Computed values

gas-phase dissociative electron attachment e⁻ + GeCl2(NHMe2) → GeCl(NHMe2)⁻ (as loosely held pieces) + Cl
functional: B2GP-PLYP-D3(BJ)//ωB97X-D3(BJ)
remark: not checked against measurements
thermochemical threshold at 0 K: 3.68 eV

splitting of SiH2CH3* into CH3* and SiH2* on the Mo5Si3(110) surface with silicon as the outermost layer
functional: RPBE//rev-vdW-DF2
energy barrier for the surface reaction from the adsorbed initial state: 1.94 eV

dried a-SiO2 slab with a free OH coverage of 1.4 nm⁻² and strained Si exposed at the surface, C atom (in CH3; bonded to 3 H, and to Si of the surface) of reacted AlMe2Cl (split into CH3AlCl (on O) and CH3 (on Si)), adsorption density 0.69 nm⁻²
functional: r2SCAN+rVV10
remark: one small patch, and a learned potential made the glass; the surface is metastable, as it has a lower form; other products may be lower
bond length d(C-H): 1.09 Å
length of the C-Si bond to the substrate: 1.84 Å
perpendicular height above the outermost heavy atom of the adsorbate-free substrate: 0.1 Å

Au-Zn compound Au3Zn (Cmce), r2SCAN-optimized geometry, lattice parameters a > b > c
functional: DFT-HSE06
ballistic conductance per unit area across the (001) plane: 0.362 ×10¹⁵ S/m²
ballistic conductance per unit area across the (100) plane: 0.308 ×10¹⁵ S/m²
ballistic conductance per unit area across the (010) plane: 0.372 ×10¹⁵ S/m²
ballistic conductance per unit area across the (110) plane: 0.372 ×10¹⁵ S/m²
ballistic conductance per unit area across the (101) plane: 0.362 ×10¹⁵ S/m²
ballistic conductance per unit area across the (011) plane: 0.381 ×10¹⁵ S/m²

Zn/O co-substituted wurtzite GaN (2.08% of cation sites Zn, 2.08% of anion sites O), stress-free, single Ga47ZnN47O special quasirandom structure, collective polarization reversal through the hexagonal-BN-like intermediate
functional: DFT-r2SCAN
remark: the same calculation in r2SCAN+rVV10 missed its lab check; real films switch at far lower fields
intrinsic coercive field for forward switching, from the steepest slope of the energy path: 38.4 MV/cm
backward-switching intrinsic Ec, from the steepest gradient of the energy–polarization path: 38.4 MV/cm

gas-phase reaction CaCl2⁻ → CaCl + Cl⁻
functional: ωB97M-V//ωB97X-D3(BJ)
remark: not checked against measurements
E_diss at 0 K: 2.36 eV

reaction 3 MoH2Cp2(g) + 1/3 Si3H8(g) → Mo3Si(s) + 6 CpH(g) + 4/3 H2(g)
functional: rev-vdW-DF2
remark: this method missed its lab check, putting depositions too far uphill
ZPE-uncorrected reaction energy (electronic energies only): -0.87 eV
free energy of reaction, ΔGr, at 200 °C and a partial pressure of 1 bar for each gas: -3.73 eV
free energy of reaction, ΔGr, at 300 °C and a partial pressure of 1 bar for each gas: -4.36 eV
free energy of reaction, ΔGr, at 400 °C and a partial pressure of 1 bar for each gas: -4.97 eV

initially bare Ag(100), after adsorbing 6.0 Cl per nm², 1.33 nm² cell
functional: r2SCAN+rVV10
remark: this method missed its lab check on level shifts
work function Φ: 5.98 eV
shift in work function (ΔΦ) caused by the surface modification: 1.71 eV